DFT results

| Formula | Space group | System | Theory | Density of states within about 0.4 eV of the Fermi level [states/eV per atom] |
|---|---|---|---|---|
| TiMoMn4 | F-43m | Fe substituting for Mn, 1 in 16 | r²SCAN+rVV10 | 1.330 |